Relaxed structures from a DFT study of the reaction O-H* + GeH4 → O-GeH3* + H2 (first ligand exchange) on hydroxylated α-Al2O3(0001), with 15.3 bridging OH per nm²

They can include metastable forms, forms that only their symmetry keeps from distorting, and reference structures, such as a clean host or a free molecule. Many lattices were held, and may come from another functional. Learned potentials proposed many of the starting structures, and made any amorphous part.

A slab (49 Al, 1 Ge, 25 H and 84 O atoms), relaxed in r2SCAN+rVV10 with the first 35 atoms held:
159
Lattice="12.5758 0 0 -6.2879 10.891 0 0 0 27.5" pbc="T T F"
Al 0.001 0 6
Al 8.085 1.556 6
Al 3.594 3.112 6
Al -0.897 4.668 6
Al 7.187 6.224 6
Al 2.696 7.78 6
Al -1.796 9.335 6
O 11.002 0.59 6.137
O 1.299 1.069 6.137
O 3.871 1.453 6.137
O 6.511 2.146 6.137
O 9.383 2.625 6.137
O -0.621 3.009 6.137
O 2.019 3.702 6.137
O 4.892 4.181 6.137
O 7.464 4.565 6.137
O -2.472 5.258 6.137
O 0.401 5.737 6.137
O 2.972 6.121 6.137
O 5.612 6.814 6.137
O -4.091 7.293 6.137
O -1.519 7.677 6.137
O 1.121 8.369 6.137
O 3.994 8.848 6.137
O 6.565 9.233 6.137
O -3.37 9.925 6.137
O -0.498 10.404 6.137
O 2.074 10.789 6.137
Al 5.391 1.038 7.002
Al 0.899 2.594 7.002
Al 8.984 4.149 7.002
Al 4.492 5.705 7.002
Al 0.001 7.261 7.002
Al -4.491 8.817 7.002
Al 3.594 10.373 7.002
Al 2.696 0.519 7.279
Al 10.78 2.075 7.279
Al 6.289 3.631 7.28
Al 1.797 5.187 7.279
Al -2.694 6.742 7.28
Al 5.39 8.298 7.279
Al 0.899 9.855 7.279
O 4.276 0.066 8.278
O 6.787 0.559 8.276
O 9.598 0.931 8.276
O -0.215 1.622 8.279
O 2.296 2.116 8.276
O 5.107 2.488 8.277
O 7.869 3.178 8.278
O 10.381 3.671 8.275
O 0.616 4.044 8.277
O 3.377 4.734 8.279
O 5.889 5.227 8.276
O 8.7 5.599 8.277
O -1.113 6.29 8.278
O 1.398 6.782 8.276
O 4.208 7.155 8.277
O 6.97 7.846 8.279
O -3.094 8.339 8.277
O -0.283 8.711 8.277
O 2.48 9.401 8.279
O 4.991 9.894 8.277
O -4.774 10.267 8.277
Al 8.086 1.555 9.15
Al 3.594 3.11 9.148
Al -0.897 4.666 9.149
Al 7.187 6.222 9.149
Al 2.695 7.778 9.149
Al -6.287 10.89 9.149
Al -1.795 9.334 9.15
Al 5.388 1.038 9.607
Al 0.896 2.594 9.607
Al 8.98 4.15 9.607
Al 4.489 5.706 9.606
Al -0.003 7.262 9.606
Al -4.494 8.818 9.607
Al 3.591 10.373 9.606
O 8.359 0.121 10.458
O 11.187 0.478 10.463
O 1.112 0.964 10.463
O 3.868 1.677 10.459
O 6.696 2.034 10.462
O 9.196 2.518 10.46
O -0.623 3.234 10.458
O 2.204 3.589 10.465
O 4.705 4.075 10.461
O 7.46 4.789 10.459
O -2.287 5.145 10.461
O 0.213 5.631 10.461
O 2.969 6.344 10.459
O 5.797 6.7 10.464
O 8.297 7.186 10.462
O -1.522 7.901 10.458
O 1.306 8.257 10.462
O 3.806 8.742 10.462
O 6.563 9.457 10.459
O -3.186 9.814 10.463
O -0.686 10.298 10.462
Al 2.696 0.517 11.383
Al 10.781 2.073 11.382
Al 6.289 3.628 11.381
Al 1.797 5.185 11.382
Al -2.694 6.74 11.381
Al 5.391 8.297 11.382
Al 0.899 9.852 11.381
Al 12.554 0.02 11.717
Al 8.062 1.575 11.717
Al 3.573 3.129 11.713
Al -0.919 4.688 11.716
Al 7.163 6.242 11.717
Al 2.673 7.8 11.716
Al -1.819 9.355 11.717
O 6.936 0.442 12.602
H 4.825 0.599 12.644
O 9.604 1.098 12.559
O -0.423 1.542 12.622
O 2.452 2 12.61
H 0.33 2.158 12.647
O 5.114 2.654 12.559
O 7.662 3.097 12.622
O -2.045 3.554 12.601
H 8.417 3.712 12.643
O 0.623 4.213 12.563
O 3.178 4.657 12.619
O 6.04 5.109 12.606
H 3.931 5.276 12.62
O 8.706 5.764 12.558
O -1.322 6.208 12.622
O 1.547 6.667 12.6
H -0.568 6.824 12.642
O 4.216 7.321 12.558
O 6.761 7.763 12.624
O -2.944 8.221 12.602
H 7.516 8.378 12.646
O -0.277 8.876 12.559
O 2.27 9.32 12.623
O 5.141 9.777 12.603
H 3.024 9.935 12.645
O -4.767 10.434 12.56
O -2.22 10.876 12.623
H 7.324 0.156 13.433
H 2.861 1.705 13.429
H -1.65 3.268 13.43
H 6.438 4.816 13.43
H 1.931 6.397 13.439
H -2.552 7.935 13.431
H 5.533 9.491 13.432
H 9.774 1.348 13.467
H 5.277 2.919 13.466
H 0.783 4.477 13.471
H 8.879 6.012 13.467
H 4.39 7.562 13.468
H -0.102 9.122 13.467
H -4.598 10.689 13.467
H 4.54 3.935 15.221
H 3.362 6.135 15.177
H 2.046 4.014 15.373
Ge 3.344 4.72 15.738
H 3.445 4.806 17.262

A slab (49 Al, 1 Ge, 25 H and 84 O atoms), relaxed in r2SCAN+rVV10 with the first 35 atoms held:
159
Lattice="12.5758 0 0 -6.2879 10.891 0 0 0 27.5" pbc="T T F"
Al 0.001 0 6
Al 8.085 1.556 6
Al 3.594 3.112 6
Al -0.897 4.668 6
Al 7.187 6.224 6
Al 2.696 7.78 6
Al -1.796 9.335 6
O 11.002 0.59 6.137
O 1.299 1.069 6.137
O 3.871 1.453 6.137
O 6.511 2.146 6.137
O 9.383 2.625 6.137
O -0.621 3.009 6.137
O 2.019 3.702 6.137
O 4.892 4.181 6.137
O 7.464 4.565 6.137
O -2.472 5.258 6.137
O 0.401 5.737 6.137
O 2.972 6.121 6.137
O 5.612 6.814 6.137
O -4.091 7.293 6.137
O -1.519 7.677 6.137
O 1.121 8.369 6.137
O 3.994 8.848 6.137
O 6.565 9.233 6.137
O -3.37 9.925 6.137
O -0.498 10.404 6.137
O 2.074 10.789 6.137
Al 5.391 1.038 7.002
Al 0.899 2.594 7.002
Al 8.984 4.149 7.002
Al 4.492 5.705 7.002
Al 0.001 7.261 7.002
Al -4.491 8.817 7.002
Al 3.594 10.373 7.002
Al 2.695 0.519 7.28
Al 10.78 2.074 7.28
Al 6.289 3.631 7.279
Al 1.798 5.187 7.28
Al -2.694 6.742 7.278
Al 5.389 8.299 7.28
Al 0.9 9.854 7.278
O 4.277 0.067 8.278
O 6.788 0.56 8.275
O 9.6 0.932 8.276
O -0.213 1.623 8.28
O 2.296 2.117 8.281
O 5.108 2.488 8.277
O 7.87 3.178 8.277
O 10.381 3.671 8.274
O 0.619 4.042 8.28
O 3.376 4.731 8.282
O 5.886 5.224 8.278
O 8.698 5.599 8.274
O -1.113 6.29 8.277
O 1.398 6.781 8.276
O 4.205 7.151 8.281
O 6.969 7.846 8.277
O -3.093 8.339 8.274
O -0.282 8.711 8.275
O 2.48 9.403 8.275
O 4.992 9.895 8.275
O -4.773 10.268 8.277
Al 8.089 1.554 9.149
Al 3.597 3.11 9.148
Al -0.895 4.666 9.145
Al 7.184 6.222 9.145
Al -1.793 9.333 9.145
Al 2.693 7.782 9.152
Al -6.287 10.89 9.155
Al 5.393 1.037 9.606
Al 0.896 2.594 9.612
Al 8.979 4.149 9.602
Al 4.482 5.706 9.613
Al 0.005 7.26 9.606
Al -4.495 8.821 9.605
Al 3.593 10.371 9.607
O 8.305 7.186 10.449
O 8.362 0.123 10.458
O 11.188 0.478 10.463
O 1.113 0.966 10.467
O 3.868 1.675 10.456
O 6.7 2.037 10.459
O 9.197 2.521 10.459
O -0.625 3.233 10.459
O 2.203 3.591 10.492
O 4.699 4.073 10.471
O 7.463 4.792 10.456
O -2.291 5.148 10.455
O 0.21 5.625 10.459
O 2.957 6.324 10.472
O 5.798 6.699 10.464
O -1.515 7.901 10.457
O 1.312 8.258 10.454
O 3.806 8.739 10.451
O 6.564 9.46 10.457
O -3.181 9.812 10.458
O -0.679 10.299 10.462
Al 2.694 0.511 11.378
Al 10.78 2.07 11.382
Al 6.294 3.641 11.378
Al 1.782 5.179 11.408
Al -2.693 6.744 11.374
Al 5.392 8.303 11.4
Al 0.913 9.844 11.378
Al 12.551 0.013 11.731
Al 8.062 1.579 11.715
Al 3.584 3.115 11.712
Al -0.937 4.687 11.703
Al 7.182 6.258 11.706
Al 2.708 7.786 11.718
Al -1.812 9.353 11.709
O 5.136 2.652 12.54
O 6.949 0.438 12.613
H 4.841 0.586 12.622
O 9.602 1.107 12.561
O -0.427 1.542 12.625
O 2.47 1.982 12.623
O 7.656 3.105 12.62
O 10.52 3.556 12.598
H 8.415 3.715 12.65
O 0.585 4.224 12.588
O 6.04 5.139 12.599
O 8.714 5.766 12.556
O -1.322 6.214 12.614
H 4.488 6.444 12.63
O 1.535 6.677 12.565
H -0.58 6.844 12.603
O 4.238 7.38 12.593
O 6.79 7.776 12.601
O -2.94 8.224 12.594
H 7.538 8.398 12.624
O -0.274 8.881 12.571
O 2.28 9.31 12.613
O 5.119 9.78 12.583
H 3.05 9.907 12.647
O -4.762 10.433 12.557
O -2.21 10.873 12.619
H 0.326 2.157 12.659
O 3.177 4.623 12.651
H 7.378 0.142 13.421
H 2.892 1.639 13.416
H -1.655 3.276 13.425
H 6.428 4.866 13.436
H -2.553 7.94 13.426
H 5.374 9.41 13.433
H 9.778 1.367 13.465
H 5.4 2.735 13.455
H 0.65 4.56 13.485
H 8.874 6.038 13.46
H 1.605 6.644 13.52
H -0.141 9.197 13.466
H -4.602 10.654 13.474
Ge 3.286 4.695 14.408
H 4.227 5.811 14.84
H 3.76 3.34 14.945
H 1.906 8.322 14.928
H 1.884 4.975 14.987
H 1.621 7.967 15.524

A slab (49 Al, 1 Ge, 25 H and 84 O atoms), relaxed in r2SCAN+rVV10 with the first 35 atoms held:
159
Lattice="12.5758 0 0 -6.2879 10.891 0 0 0 27.5" pbc="T T F"
Al 0.001 0 6
Al 8.085 1.556 6
Al 3.594 3.112 6
Al -0.897 4.668 6
Al 7.187 6.224 6
Al 2.696 7.78 6
Al -1.796 9.335 6
O 11.002 0.59 6.137
O 1.299 1.069 6.137
O 3.871 1.453 6.137
O 6.511 2.146 6.137
O 9.383 2.625 6.137
O -0.621 3.009 6.137
O 2.019 3.702 6.137
O 4.892 4.181 6.137
O 7.464 4.565 6.137
O -2.472 5.258 6.137
O 0.401 5.737 6.137
O 2.972 6.121 6.137
O 5.612 6.814 6.137
O -4.091 7.293 6.137
O -1.519 7.677 6.137
O 1.121 8.369 6.137
O 3.994 8.848 6.137
O 6.565 9.233 6.137
O -3.37 9.925 6.137
O -0.498 10.404 6.137
O 2.074 10.789 6.137
Al 5.391 1.038 7.002
Al 0.899 2.594 7.002
Al 8.984 4.149 7.002
Al 4.492 5.705 7.002
Al 0.001 7.261 7.002
Al -4.491 8.817 7.002
Al 3.594 10.373 7.002
Al 2.696 0.519 7.279
Al 10.78 2.075 7.279
Al 6.289 3.631 7.279
Al 1.798 5.187 7.279
Al -2.694 6.743 7.279
Al 5.39 8.298 7.279
Al 0.899 9.855 7.279
O 4.276 0.067 8.279
O 6.788 0.559 8.277
O 9.598 0.932 8.278
O -0.216 1.622 8.279
O 2.296 2.115 8.277
O 5.107 2.488 8.278
O 7.869 3.178 8.279
O 10.38 3.671 8.277
O 0.616 4.044 8.278
O 3.378 4.734 8.279
O 5.889 5.226 8.277
O 8.7 5.599 8.278
O -1.114 6.29 8.279
O 1.398 6.782 8.277
O 4.209 7.155 8.278
O 6.971 7.846 8.279
O -3.094 8.338 8.277
O -0.282 8.711 8.278
O 2.479 9.402 8.279
O 4.991 9.894 8.277
O -4.774 10.267 8.277
Al 8.086 1.555 9.15
Al 3.594 3.11 9.15
Al -0.897 4.666 9.149
Al 7.187 6.222 9.15
Al 2.696 7.778 9.15
Al -1.795 9.334 9.149
Al -6.286 10.89 9.15
Al 5.387 1.038 9.607
Al 0.895 2.594 9.607
Al 8.98 4.15 9.607
Al 4.489 5.705 9.607
Al -0.002 7.262 9.607
Al -4.494 8.818 9.607
Al 3.591 10.373 9.607
O 8.36 0.122 10.46
O 11.186 0.478 10.464
O 1.111 0.964 10.462
O 3.868 1.677 10.46
O 6.695 2.034 10.464
O 9.196 2.52 10.463
O -0.624 3.234 10.459
O 2.204 3.589 10.464
O 4.704 4.075 10.462
O 7.462 4.789 10.46
O -2.288 5.145 10.464
O 0.214 5.631 10.462
O 2.97 6.345 10.46
O 5.797 6.7 10.464
O 8.297 7.186 10.462
O -1.521 7.901 10.459
O 1.306 8.257 10.465
O 3.806 8.743 10.463
O 6.563 9.457 10.46
O -3.186 9.814 10.463
O -0.685 10.299 10.463
Al 2.696 0.517 11.383
Al 10.781 2.074 11.385
Al 6.289 3.629 11.382
Al 1.799 5.184 11.382
Al -2.695 6.742 11.382
Al 5.391 8.296 11.383
Al 0.9 9.853 11.383
Al 12.553 0.02 11.717
Al 8.063 1.576 11.717
Al 3.571 3.131 11.717
Al -0.918 4.686 11.714
Al 7.165 6.243 11.718
Al 2.673 7.799 11.717
Al -1.819 9.356 11.717
O 6.94 0.442 12.605
H 4.822 0.601 12.645
O 9.604 1.1 12.562
O -0.424 1.541 12.622
O 2.448 1.998 12.605
H 0.33 2.157 12.644
O 5.113 2.654 12.562
O 7.66 3.097 12.624
O -2.042 3.557 12.608
H 8.414 3.713 12.648
O 0.623 4.211 12.561
O 3.17 4.653 12.623
O 6.04 5.109 12.604
H 3.926 5.268 12.643
O 8.708 5.769 12.566
O -1.314 6.215 12.616
O 1.549 6.665 12.605
H -0.562 6.834 12.618
O 4.214 7.323 12.563
O 6.763 7.764 12.623
O -2.947 8.223 12.597
H 7.518 8.379 12.642
O -0.277 8.878 12.561
O 2.271 9.32 12.624
O 5.143 9.776 12.605
H 3.026 9.935 12.645
O -4.769 10.436 12.563
O -2.221 10.876 12.624
H 7.342 0.155 13.429
H 2.849 1.709 13.43
H -1.64 3.272 13.434
H 6.435 4.819 13.43
H 1.95 6.376 13.43
H -2.578 7.951 13.442
H 5.545 9.489 13.43
H 9.772 1.359 13.469
H 5.283 2.913 13.468
H 0.79 4.462 13.47
H 8.871 6.037 13.472
H 4.381 7.586 13.469
H -0.11 9.135 13.469
H -4.602 10.698 13.468
H -0.014 7.292 15.084
H -0.817 4.937 15.318
H -2.457 6.823 15.335
Ge -1.051 6.383 15.728
H -0.936 6.489 17.25

A slab (49 Al, 1 Ge, 25 H and 84 O atoms), relaxed in r2SCAN+rVV10 with the first 35 atoms held:
159
Lattice="12.5758 0 0 -6.2879 10.891 0 0 0 27.5" pbc="T T F"
Al 0.001 0 6
Al 8.085 1.556 6
Al 3.594 3.112 6
Al -0.897 4.668 6
Al 7.187 6.224 6
Al 2.696 7.78 6
Al -1.796 9.335 6
O 11.002 0.59 6.137
O 1.299 1.069 6.137
O 3.871 1.453 6.137
O 6.511 2.146 6.137
O 9.383 2.625 6.137
O -0.621 3.009 6.137
O 2.019 3.702 6.137
O 4.892 4.181 6.137
O 7.464 4.565 6.137
O -2.472 5.258 6.137
O 0.401 5.737 6.137
O 2.972 6.121 6.137
O 5.612 6.814 6.137
O -4.091 7.293 6.137
O -1.519 7.677 6.137
O 1.121 8.369 6.137
O 3.994 8.848 6.137
O 6.565 9.233 6.137
O -3.37 9.925 6.137
O -0.498 10.404 6.137
O 2.074 10.789 6.137
Al 5.391 1.038 7.002
Al 0.899 2.594 7.002
Al 8.984 4.149 7.002
Al 4.492 5.705 7.002
Al 0.001 7.261 7.002
Al -4.491 8.817 7.002
Al 3.594 10.373 7.002
Al 2.697 0.519 7.279
Al 10.78 2.074 7.279
Al 6.289 3.631 7.28
Al 1.797 5.186 7.278
Al -2.694 6.743 7.28
Al 5.391 8.299 7.279
Al 0.897 9.856 7.28
O 4.275 0.068 8.279
O 6.787 0.56 8.276
O 9.6 0.932 8.277
O -0.214 1.62 8.28
O 2.296 2.116 8.276
O 5.107 2.49 8.276
O 7.87 3.179 8.279
O 10.381 3.669 8.275
O 0.615 4.044 8.278
O 3.375 4.736 8.281
O 5.888 5.227 8.277
O 8.7 5.599 8.278
O -1.114 6.289 8.278
O 1.397 6.782 8.279
O 4.206 7.154 8.278
O 6.972 7.845 8.279
O -3.091 8.337 8.278
O -0.284 8.71 8.279
O 2.479 9.403 8.278
O 4.992 9.893 8.275
O -4.771 10.265 8.277
Al 3.595 3.11 9.149
Al -0.899 4.666 9.145
Al 2.694 7.782 9.145
Al -6.283 10.885 9.149
Al 8.085 1.555 9.154
Al 7.188 6.221 9.15
Al -1.795 9.337 9.158
Al 5.389 1.04 9.61
Al 0.897 2.588 9.606
Al 8.977 4.146 9.607
Al 4.487 5.708 9.607
Al -0.003 7.265 9.605
Al -4.486 8.815 9.609
Al 3.592 10.376 9.605
O 8.363 0.13 10.454
O 11.193 0.47 10.462
O 1.119 0.959 10.463
O 3.868 1.683 10.457
O 6.697 2.041 10.46
O 9.199 2.519 10.464
O -0.625 3.224 10.458
O 2.2 3.591 10.463
O 4.699 4.081 10.464
O 7.459 4.79 10.46
O -2.29 5.137 10.463
O 0.205 5.631 10.467
O 2.962 6.351 10.468
O 5.795 6.701 10.464
O 8.301 7.184 10.465
O -1.516 7.886 10.468
O 1.303 8.264 10.467
O 3.814 8.742 10.453
O 6.569 9.453 10.459
O -3.177 9.802 10.466
O -0.687 10.298 10.457
Al 2.712 0.509 11.381
Al 10.781 2.054 11.384
Al 6.286 3.631 11.386
Al 1.786 5.189 11.368
Al -2.691 6.734 11.386
Al 5.397 8.295 11.382
Al 0.901 9.885 11.392
Al 12.567 0.012 11.717
Al 8.068 1.586 11.728
Al 3.565 3.139 11.717
Al -0.936 4.647 11.708
Al 7.167 6.242 11.718
Al 2.685 7.821 11.702
Al -1.788 9.338 11.735
O 6.92 0.476 12.572
H 4.845 0.578 12.641
O 9.609 1.086 12.557
O -0.415 1.531 12.623
O 2.452 2 12.612
H 0.345 2.139 12.641
O 5.104 2.674 12.563
O 7.66 3.109 12.624
O 10.526 3.525 12.605
H 8.408 3.732 12.647
O 0.624 4.224 12.551
O 3.152 4.683 12.61
O 6.034 5.118 12.602
H 3.91 5.297 12.62
O 8.708 5.763 12.565
O -1.337 6.153 12.642
H -0.502 6.639 12.648
O 1.493 6.727 12.609
O 4.205 7.321 12.564
O 6.765 7.762 12.623
O -2.914 8.204 12.614
H 7.515 8.383 12.645
O -0.247 9.003 12.628
O 2.289 9.336 12.601
O 5.151 9.772 12.602
H 3.033 9.962 12.637
O -4.756 10.428 12.562
O -2.214 10.874 12.607
H 0.185 8.183 12.884
H 7.147 0.112 13.431
H 2.873 1.697 13.422
H -1.66 3.243 13.437
H 6.415 4.831 13.436
H 5.545 9.486 13.431
H 9.775 1.317 13.471
H 5.281 2.904 13.475
H 0.809 4.399 13.474
H 8.87 6.034 13.469
H 1.868 6.446 13.451
H 4.362 7.596 13.468
H -2.519 7.95 13.453
H -4.584 10.688 13.468
H 2.035 3.729 15.214
H 4.509 4.103 15.203
H 2.961 6.058 15.21
Ge 3.168 4.627 15.693
H 3.175 4.64 17.221

A slab (49 Al, 1 Ge, 25 H and 84 O atoms), relaxed in r2SCAN+rVV10 with the first 35 atoms held:
159
Lattice="12.5758 0 0 -6.2879 10.891 0 0 0 27.5" pbc="T T F"
Al 0.001 0 6
Al 8.085 1.556 6
Al 3.594 3.112 6
Al -0.897 4.668 6
Al 7.187 6.224 6
Al 2.696 7.78 6
Al -1.796 9.335 6
O 11.002 0.59 6.137
O 1.299 1.069 6.137
O 3.871 1.453 6.137
O 6.511 2.146 6.137
O 9.383 2.625 6.137
O -0.621 3.009 6.137
O 2.019 3.702 6.137
O 4.892 4.181 6.137
O 7.464 4.565 6.137
O -2.472 5.258 6.137
O 0.401 5.737 6.137
O 2.972 6.121 6.137
O 5.612 6.814 6.137
O -4.091 7.293 6.137
O -1.519 7.677 6.137
O 1.121 8.369 6.137
O 3.994 8.848 6.137
O 6.565 9.233 6.137
O -3.37 9.925 6.137
O -0.498 10.404 6.137
O 2.074 10.789 6.137
Al 5.391 1.038 7.002
Al 0.899 2.594 7.002
Al 8.984 4.149 7.002
Al 4.492 5.705 7.002
Al 0.001 7.261 7.002
Al -4.491 8.817 7.002
Al 3.594 10.373 7.002
Al 2.695 0.519 7.279
Al 10.78 2.075 7.279
Al 6.289 3.631 7.279
Al 1.797 5.187 7.279
Al -2.694 6.742 7.28
Al 5.39 8.299 7.279
Al 0.899 9.855 7.279
O 4.276 0.067 8.279
O 6.788 0.559 8.277
O 9.599 0.932 8.278
O -0.216 1.623 8.28
O 2.296 2.115 8.276
O 5.107 2.488 8.277
O 7.869 3.178 8.279
O 10.38 3.671 8.277
O 0.616 4.043 8.278
O 3.377 4.734 8.279
O 5.889 5.227 8.276
O 8.7 5.599 8.277
O -1.114 6.29 8.279
O 1.398 6.782 8.277
O 4.209 7.155 8.278
O 6.971 7.846 8.279
O -3.094 8.338 8.277
O -0.283 8.711 8.277
O 2.48 9.401 8.279
O 4.991 9.894 8.277
O -4.774 10.267 8.278
Al 8.086 1.555 9.15
Al 3.594 3.11 9.148
Al 7.188 6.222 9.149
Al 2.696 7.778 9.15
Al -1.795 9.334 9.15
Al -0.897 4.666 9.15
Al -6.286 10.89 9.151
Al 5.388 1.038 9.607
Al 0.896 2.594 9.608
Al 8.981 4.15 9.607
Al 4.489 5.706 9.606
Al -0.002 7.262 9.608
Al -4.493 8.818 9.607
Al 3.591 10.373 9.607
O 8.36 0.121 10.46
O 11.187 0.477 10.465
O 1.112 0.963 10.463
O 3.868 1.677 10.459
O 6.695 2.033 10.463
O 9.196 2.519 10.462
O -0.623 3.234 10.461
O 2.204 3.59 10.464
O 4.705 4.075 10.462
O 7.462 4.789 10.459
O -2.288 5.145 10.464
O 0.213 5.631 10.462
O 2.97 6.345 10.46
O 5.797 6.7 10.463
O 8.298 7.187 10.462
O -1.522 7.901 10.459
O 1.306 8.258 10.463
O 3.807 8.743 10.463
O 6.564 9.457 10.46
O -3.186 9.812 10.465
O -0.685 10.298 10.462
Al 2.696 0.517 11.384
Al 10.781 2.074 11.383
Al 6.29 3.629 11.382
Al 1.796 5.185 11.382
Al -2.693 6.741 11.383
Al 5.392 8.297 11.381
Al 0.899 9.852 11.383
Al 12.554 0.021 11.719
Al 8.063 1.575 11.717
Al 3.573 3.129 11.713
Al -0.92 4.687 11.719
Al 7.165 6.243 11.716
Al 2.674 7.8 11.717
Al -1.818 9.356 11.718
O 6.939 0.442 12.604
H 4.822 0.602 12.645
O 9.604 1.098 12.562
O -0.424 1.542 12.625
O 2.448 2 12.604
H 0.329 2.158 12.648
O 5.113 2.656 12.562
O 7.661 3.097 12.622
O -2.045 3.553 12.604
H 8.417 3.712 12.644
O 0.622 4.214 12.567
O 3.176 4.657 12.617
O 6.041 5.109 12.603
H 3.928 5.278 12.621
O 8.705 5.767 12.563
O -1.322 6.209 12.622
O 1.545 6.668 12.598
H -0.567 6.824 12.642
O 4.216 7.32 12.56
O 6.762 7.764 12.623
O -2.943 8.221 12.604
H 7.517 8.379 12.645
O -0.277 8.879 12.563
O 2.272 9.32 12.624
O 5.143 9.775 12.606
H 3.025 9.937 12.644
O -4.768 10.436 12.564
O -2.22 10.877 12.623
H 7.336 0.156 13.431
H 2.848 1.715 13.431
H -1.649 3.263 13.431
H 6.438 4.821 13.43
H 1.914 6.395 13.443
H -2.543 7.935 13.43
H 5.544 9.486 13.43
H 9.774 1.355 13.468
H 5.281 2.908 13.471
H 0.783 4.481 13.474
H 8.868 6.029 13.47
H 4.389 7.575 13.466
H -0.109 9.139 13.469
H -4.599 10.703 13.469
H 4.466 5.335 15.147
H 3.304 3.121 15.222
H 1.971 5.23 15.315
Ge 3.285 4.561 15.711
H 3.365 4.565 17.238

A slab (49 Al, 1 Ge, 25 H and 84 O atoms), relaxed in r2SCAN+rVV10 with the first 35 atoms held:
159
Lattice="12.5758 0 0 -6.2879 10.891 0 0 0 27.5" pbc="T T F"
Al 0.001 0 6
Al 8.085 1.556 6
Al 3.594 3.112 6
Al -0.897 4.668 6
Al 7.187 6.224 6
Al 2.696 7.78 6
Al -1.796 9.335 6
O 11.002 0.59 6.137
O 1.299 1.069 6.137
O 3.871 1.453 6.137
O 6.511 2.146 6.137
O 9.383 2.625 6.137
O -0.621 3.009 6.137
O 2.019 3.702 6.137
O 4.892 4.181 6.137
O 7.464 4.565 6.137
O -2.472 5.258 6.137
O 0.401 5.737 6.137
O 2.972 6.121 6.137
O 5.612 6.814 6.137
O -4.091 7.293 6.137
O -1.519 7.677 6.137
O 1.121 8.369 6.137
O 3.994 8.848 6.137
O 6.565 9.233 6.137
O -3.37 9.925 6.137
O -0.498 10.404 6.137
O 2.074 10.788 6.137
Al 5.39 1.038 7.002
Al 0.899 2.594 7.002
Al 8.984 4.149 7.002
Al 4.492 5.705 7.002
Al 0.001 7.261 7.002
Al -4.49 8.817 7.002
Al 3.594 10.373 7.002
Al 2.695 0.519 7.279
Al 10.78 2.075 7.279
Al 6.289 3.631 7.279
Al 1.797 5.187 7.28
Al -2.694 6.742 7.279
Al 5.39 8.299 7.279
Al 0.899 9.854 7.279
O 4.276 0.067 8.279
O 6.787 0.559 8.277
O 9.599 0.932 8.278
O -0.215 1.622 8.279
O 2.296 2.115 8.277
O 5.107 2.488 8.277
O 7.869 3.178 8.279
O 10.381 3.671 8.277
O 0.616 4.043 8.278
O 3.377 4.734 8.28
O 5.889 5.227 8.277
O 8.7 5.599 8.278
O -1.114 6.29 8.279
O 1.398 6.782 8.278
O 4.209 7.155 8.278
O 6.97 7.846 8.28
O -3.094 8.338 8.277
O -0.282 8.711 8.278
O 2.479 9.402 8.28
O 4.991 9.894 8.277
O -4.774 10.267 8.278
Al 3.594 3.11 9.149
Al -1.795 9.334 9.15
Al 8.086 1.555 9.15
Al -0.897 4.666 9.15
Al 7.187 6.222 9.15
Al 2.696 7.778 9.15
Al -6.286 10.89 9.15
Al 5.388 1.038 9.607
Al 0.895 2.594 9.608
Al 8.98 4.15 9.607
Al 4.489 5.706 9.607
Al -0.002 7.262 9.608
Al -4.494 8.817 9.608
Al 3.591 10.373 9.608
O 8.36 0.121 10.46
O 11.186 0.477 10.465
O 1.111 0.964 10.463
O 3.868 1.677 10.459
O 6.695 2.033 10.464
O 9.196 2.52 10.463
O -0.623 3.233 10.46
O 2.204 3.589 10.465
O 4.705 4.075 10.462
O 7.461 4.789 10.46
O -2.288 5.145 10.464
O 0.212 5.631 10.462
O 2.97 6.344 10.461
O 5.797 6.7 10.464
O 8.297 7.187 10.462
O -1.521 7.901 10.46
O 1.306 8.257 10.464
O 3.806 8.742 10.463
O 6.564 9.457 10.46
O -3.186 9.813 10.464
O -0.685 10.298 10.462
Al 2.696 0.517 11.383
Al 10.781 2.073 11.384
Al 6.29 3.628 11.383
Al 1.796 5.185 11.383
Al -2.694 6.74 11.383
Al 5.391 8.297 11.383
Al 0.899 9.853 11.384
Al 12.554 0.02 11.718
Al 8.063 1.576 11.717
Al 3.572 3.129 11.714
Al -0.92 4.687 11.718
Al 7.164 6.243 11.718
Al 2.673 7.8 11.718
Al -1.819 9.355 11.717
O 6.938 0.442 12.604
H 4.822 0.601 12.643
O 9.604 1.099 12.563
O -0.423 1.541 12.624
O 2.448 1.999 12.604
H 0.331 2.157 12.645
O 5.113 2.655 12.561
O 7.66 3.097 12.624
O -2.043 3.553 12.607
H 8.415 3.713 12.646
O 0.622 4.212 12.564
O 3.174 4.654 12.62
O 6.039 5.109 12.604
H 3.928 5.273 12.629
O 8.706 5.766 12.562
O -1.322 6.209 12.623
O 1.546 6.666 12.601
H -0.567 6.824 12.643
O 4.215 7.322 12.562
O 6.763 7.764 12.623
O -2.943 8.221 12.605
H 7.518 8.379 12.644
O -0.278 8.88 12.564
O 2.271 9.32 12.624
O 5.143 9.776 12.606
H 3.025 9.936 12.645
O -4.768 10.435 12.564
O -2.22 10.877 12.623
H 7.337 0.157 13.431
H 2.847 1.713 13.43
H -1.641 3.267 13.431
H 6.434 4.822 13.432
H 1.921 6.39 13.442
H -2.543 7.933 13.43
H 5.542 9.489 13.431
H 9.771 1.364 13.469
H 5.282 2.904 13.47
H 0.783 4.476 13.472
H 8.876 6.025 13.468
H 4.383 7.577 13.47
H -0.112 9.144 13.469
H -4.601 10.701 13.469
H 3.467 3.059 15.248
H 4.248 5.435 15.22
H 1.804 4.923 15.327
Ge 3.198 4.47 15.75
H 3.245 4.466 17.278
